proustite (Ag3AsS3): theory against experiment

Bulk modulus: calculated: hybrid DFT (HSE06) 26 GPa | experiment: 36.8 GPa (proustite, single crystal, 298 K, adiabatic)